Within r2SCAN+rVV10, Ba5InTe6 in C2/m is found to have a sizes of spin moments (with spin-orbit coupling, In) of 0.25 μB.
TlNiCl3 in P63/mmc was studied in r2SCAN+U, where its sizes of spin moments (with spin-orbit coupling, Ni) equals 1.66 μB.
Within r2SCAN+rVV10, TaC10N2H10Cl4 in C2/m is found to have a sizes of spin moments (with spin-orbit coupling, Ta) of 0.37 μB.
Within r2SCAN+U, Bi6CoO8(SO4)2 in C2 is found to have a sizes of spin moments (with spin-orbit coupling, Co) of 2.51 μB and a net spin moment (with spin-orbit coupling) of 3.00 μB per formula unit.
Fr2U2S5 in Cmce was studied in r2SCAN+rVV10, where its sizes of spin moments (with spin-orbit coupling, U) equals 1.73 μB.
Within r2SCAN, Na3In3OsO8 in R-3m is found to have a sizes of spin moments (with spin-orbit coupling, Os) of 0.95 μB and a net spin moment (with spin-orbit coupling) of 1.86 μB per formula unit.
Li4TaVO6 in C2 was studied in r2SCAN+U, where its sizes of spin moments (with spin-orbit coupling, V) equals 1.49 μB.
Within r2SCAN, K3CmSb2O6 in P-3m1 is found to have a sizes of spin moments (with spin-orbit coupling, Cm) of 6.19 μB.
PuFeH4 in Cmcm was studied in r2SCAN, where its sizes of spin moments (with spin-orbit coupling, Pu) equals 4.16 μB and its sizes of spin moments (with spin-orbit coupling, Fe) equals 1.84 μB.
Within r2SCAN, CoIrGa2 in P4/mmm is found to have a sizes of spin moments (with spin-orbit coupling, Co) of 1.27 μB.
Within r2SCAN+rVV10, Rb3ThPu2S6 in C2/m is found to have a sizes of spin moments (with spin-orbit coupling, Pu) of 4.81 μB and a net spin moment (with spin-orbit coupling) of 10.68 μB per formula unit.
Rb2MnI4 in P21/m was studied in r2SCAN+U+rVV10, where its sizes of spin moments (with spin-orbit coupling, Mn) equals 4.49 μB.
Within r2SCAN, Ni2Pd6Au in C2/m is found to have a sizes of spin moments (with spin-orbit coupling, Ni) of 1.18 μB, a sizes of spin moments (with spin-orbit coupling, Pd) of 0.23 μB and a net spin moment (with spin-orbit coupling) of 3.55 μB per formula unit.
HfTi2Ga in Cmcm was studied in r2SCAN, where its sizes of spin moments (with spin-orbit coupling, Ti) equals 0.58 μB.
Al6Am4O12Se in I-43m was studied in r2SCAN, where its sizes of spin moments (with spin-orbit coupling, Am) equals 5.94 μB.
Hf2CoIr in Fm-3m was studied in r2SCAN, where its sizes of spin moments (with spin-orbit coupling, Co) equals 1.63 μB.
Within r2SCAN, HfFeAl in P-62m is found to have a sizes of spin moments (with spin-orbit coupling, Hf) of 0.18 μB, a sizes of spin moments (with spin-orbit coupling, Fe) of 1.94 μB and a net spin moment (with spin-orbit coupling) of 0.28 μB per formula unit.
Within r2SCAN, Li2YNpS4 in P2/m is found to have a sizes of spin moments (with spin-orbit coupling, Np) of 3.46 μB.
Within r2SCAN, MnPtGa in P-62m is found to have a sizes of spin moments (with spin-orbit coupling, Mn) of 3.96 μB and a net spin moment (with spin-orbit coupling) of 4.06 μB per formula unit.
Within r2SCAN+rVV10, SrCePd2Sb2 in P-3m1 is found to have a sizes of spin moments (with spin-orbit coupling, Ce) of 0.89 μB and a net spin moment (with spin-orbit coupling) of 0.81 μB per formula unit.
VPd2Au in Cmcm was studied in r2SCAN, where its sizes of spin moments (with spin-orbit coupling, V) equals 2.04 μB.
MgCr2Sb2(PO4)4 in P-1 was studied in r2SCAN+U, where its sizes of spin moments (with spin-orbit coupling, Cr) equals 3.08 μB and its net spin moment (with spin-orbit coupling) equals 8.00 μB per formula unit.
La5MnOs3O16 in P-1 was studied in r2SCAN+U, where its sizes of spin moments (with spin-orbit coupling, Mn) equals 4.12 μB.
PaNpO4 in P4/mmm was studied in r2SCAN, where its sizes of spin moments (with spin-orbit coupling, Pa) equals 0.22 μB, its sizes of spin moments (with spin-orbit coupling, Np) equals 3.05 μB and its net spin moment (with spin-orbit coupling) equals 3.78 μB per formula unit.